r²SCAN run on Eu₂As₆O₁₁ (space group P1) finished: mean Bader basin volume (Eu) = 18.2 Å³, mean Bader basin volume (As) = 17.2 Å³, mean Bader basin volume (O) = 14.1 Å³
r²SCAN run on LiTaO₃ (space group Pnma) finished: mean Bader basin volume (Li) = 3.3 Å³, mean Bader basin volume (Ta) = 8.9 Å³, mean Bader basin volume (O) = 13.5 Å³
r²SCAN run on Sc₈As₃P₃S (space group R3̄m) finished: mean Bader basin volume (Sc) = 12.8 Å³, mean Bader basin volume (As) = 30.2 Å³, mean Bader basin volume (P) = 28.5 Å³, mean Bader basin volume (S) = 24.8 Å³
r²SCAN run on SrIr2In3 (space group Cmcm) finished: mean Bader basin volume (Sr) = 20.0 Å³, mean Bader basin volume (Ir) = 24.8 Å³, mean Bader basin volume (In) = 21.3 Å³